* Cr<sub>5</sub>B<sub>2</sub>Ge (space group I4/mcm, #140): rev-vdW-DF2 density of states within about 0.4 eV of the Fermi level 1.077 states/eV per atom
* InGaAs2 (space group P-4m2): HISS computed band gap 0.97 eV [observed: Ga0.5In0.5As (alloy, F-43m): band gap = 0.72 eV (polycrystal, 300 K, direct, n = 5e16 to 2.5e18 cm-3, photoconductivity)]